Calculated properties

TaMo2CN2 (space group P-6m2), (11-20) surface, 4.3 Å film | DFT (r2SCAN) | mean density of states in a window of roughly ±0.2 eV centred on EF: 0.609 states/eV per atom
Cu3Au-type Mn3Sb(111) surface, slab thickness = 6.5 Å | DFT (LDA) | mean density of states in a window of roughly ±0.2 eV centred on EF: 1.438 states/eV per atom | near-EF spin polarization: -33.20 % | maximum atom-resolved spin moment: 3.203 Bohr magnetons
Sc2PBi(11-20) surface (space group #160), slab thickness = 3.7 Å | DFT (LDA) (remark: doubtful: it includes the strain energy of another functional's geometry) | specific surface energy: 1.02 J/m^2
magnesium indium nitride Mg2InN, thin film exposing the (11-20) face, ~8 Å thick, indexed on the ordered crystal's axes, outermost In replaced by Tl | DFT (r2SCAN) (remark: doubtful) | mean density of states in a window of roughly ±0.2 eV centred on EF: 0.246 states/eV per atom
ε-FeSi-type NiSi(001) surface, slab thickness = 8.9 Å | DFT (PBEsol) | electron work function: 4.79 eV; vs observed: NiSi (Pnma): work function 4.82 eV
Bi4STe4Se (space group #8) | rev-vdW-DF2 | enthalpy of mixing ΔH_mix from the Cm end members Bi4STe5 and Bi4SSe5: -7.517 meV per atom
intermetallic Pt5Al (space group #123), neutral platinum monovacancy (site 2 of 3), simulation box of 54 atoms | r2SCAN+SOC | mean density of states in a window of roughly ±0.4 eV centred on EF: 0.878 states/eV per atom
ordered Li2S0.5Se0.5 (space group #123), neutral selenium-on-sulfur antisite, pure-element reservoirs, 48-atom supercell | DFT (r2SCAN) | ΔEf: 0.25 eV
strontium silver gold oxide Sr2AgAuO4 (space group #12), neutral interstitial fluorine atom, simulation box of 24 atoms | r2SCAN+D3(BJ) (remark: doubtful: the moment doesn't fit the electron count, so bands are partly filled on this k-mesh) | total spin moment per cell: 0.630 Bohr magnetons | maximum atom-resolved spin moment: 0.084 Bohr magnetons
TaCo3 (space group P63/mmc), Ni substituting for Co, 1 in 18 | SOGGA11 (remark: doubtful: it includes the strain energy of another functional's geometry) | substitution energy E_sub: -0.07 eV
intermetallic Ni2InGa2, thin film exposing the (10-10) face, thickness t ≈ 11 Å (ordered-cell indices) | MVS | mean density of states in a window of roughly ±0.2 eV centred on EF: 0.433 states/eV per atom
HgAg2SiS3Se(010) surface (space group #8), slab thickness = 3.9 Å | SCAN+rVV10 (remark: doubtful: it includes the strain energy of another functional's geometry) | specific surface energy: 0.51 J/m^2
MoNb4CN4 (space group #156), neutral niobium monovacancy (site 1 of 4), simulation box of 40 atoms | DFT (PBEsol) | mean density of states in a window of roughly ±0.4 eV centred on EF: 0.211 states/eV per atom
SrRhIrGe2 (space group I-4m2), neutral Ge vacancy, 25-atom cell, from the pure elements | rev-vdW-DF2 (remark: doubtful: it includes the strain energy of another functional's geometry) | ΔEf: 2.99 eV
ScHfIr2 (space group I4/mmm), (100) surface, 4.4 Å film | BEEF-vdW (remark: doubtful: it includes the strain energy of another functional's geometry) | specific surface energy: 1.73 J/m^2
corundum-type Ti2O3 (space group #167), hafnium incorporated on the titanium sublattice, sublattice concentration 1/16 | DFT (r2SCAN) (remark: doubtful) | substitution energy E_sub: 0.04 eV